Computed values

Sr2SCl2 (P-3m1); HSE06+D3(BJ); calculated bandgap 4.87 eV
Cu7Ge (Fm-3m), shear strain of +1.5% between the [110] and [001] directions; MS2; density of states within about 0.2 eV of the Fermi energy 0.272 states/eV per atom; strain energy per atom 0.783 meV/atom; shear stress 1.360 GPa
Co4Zn (I4/m), at 8 GPa; r²SCAN; total magnetic moment per atom 1.37 μB/atom
Ti2MoAl (P4/mmm); HSE; Debye temperature (elastic) 430.0 K
lead(II) oxide (PbO) (Pnma), under biaxial strain of -2% in the (100) plane; r2SCAN+rVV10; perpendicular strain ε⊥ along the (100) normal 1.542 %
Y3AsTe2 (P-3m1), -0.75% biaxial strain in the (0001) plane; GGA-PBEsol (remark: without LO-TO splitting); highest Γ-point phonon frequency 215 cm^-1
Nb4Pt (Fmmm); BEEF-vdW; mean atomic volume 17.6 A^3/atom
ordered Hg0.4Zn0.6Se0.8Te0.2 (R3m); GGA-PBEsol; Hill-averaged shear modulus GH 18.52 GPa; isotropic Young's modulus in the Voigt–Reuss–Hill (VRH) scheme 49.87 GPa; C11 80.43 GPa; C12 38.55 GPa; C13 37.48 GPa; C33 102.2 GPa
ordered InSbS1.5Se1.5 (R3m), under biaxial strain of +1% in the (0001) plane; r2SCAN+D3(BJ) (remark: without LO-TO splitting); highest Γ-point phonon frequency 271 cm^-1
ordered Cd0.75Hg0.25F2 (Pm); TM; mean atomic volume 12.2 A^3/atom
Cu2ZnPbSe4 (I-42m); PET-MAD-S 1.6 (machine-learned potential); mean atomic volume 24.0 A^3/atom
MgY2ScAs (P4/mmm); GGA-PBEsol; softest optical mode frequency at q = 0 (negative if unstable) 70.02 cm^-1
TiNbMo3Al (Amm2); GGA-PBEsol; softest optical mode frequency at q = 0 (negative if unstable) 81.57 cm^-1
rubidium tellurite (Rb2TeO3) (P321), under biaxial strain of +1.5% in the (0001) plane; GGA-PBEsol (remark: without LO-TO splitting); highest Γ-point phonon frequency 739 cm^-1
Si3C (P3m1), at 20 GPa; HSE (remark: doubtful: the cell's symmetry or starting geometry may have kept it from a lower structure); density of states within about 0.2 eV of the Fermi energy 0.265 states/eV per atom; Fermi velocity averaged over the Fermi surface 9.929 10⁵ m/s
SrPdPt2O6 (Cmmm), under biaxial strain of +4.5% in the (100) plane, other dimensions fixed; HSE (remark: doubtful); calculated bandgap 1.13 eV
Na2SiSeO6 (R3), under biaxial strain of +2.25% in the (11-20) plane; GW (G0W0 from r2SCAN); calculated lowest direct bandgap 5.930 eV
WPd2 (Immm); LDA; softest optical mode frequency at q = 0 (negative if unstable) 123.8 cm^-1
Nb10CoIr (C2/m); HSE (remark: doubtful: the cell and its end members may not have kept one structure); ΔH_mix relative to Nb5Ir (Cmmm) and Nb5Co (Cmmm) -1.024 meV/atom
SbInS3 (R3c); GGA-PBEsol; formation energy per atom -0.40 eV/atom
NiBi2 (C2/m), at 0.5 GPa; HSEsol; density of states within about 0.2 eV of the Fermi energy 0.357 states/eV per atom
K2CaSn2S4 (C2/m), under biaxial strain of +3.6% in the (100) plane, other dimensions fixed; r²SCAN; strain energy per atom 11.65 meV/atom; avg. in-plane stress (+ = tension) 1.565 GPa
hafnium ditelluride (HfTe2) (P63mc); optB88-vdW; mean atomic volume 32.3 A^3/atom
dipotassium diselenide (KSe) (Immm); GGA-PBEsol; D_calc 2.787 g/cm³; average distance from each atom to its closest neighbor 2.853 Å; a-axis length 4.954 Å; cell length c 8.967 Å; average K-site bond length (5 nearest neighbors) 3.304 Å